Computed values

Q: What does LDA give for tetragonal Ti2Au2AlTl (P-4m2, #115) (remark: without LO-TO splitting)?
A: The highest phonon wavenumber at q = 0 (without LO–TO splitting) is 301 1/cm.

Task: estimate the HSE06 result for hexagonal MnAl6Ga2 (P-62m, #189).
Answer: density of states N(E) averaged over approximately E_F ± 0.2 eV 0.268 states/eV per atom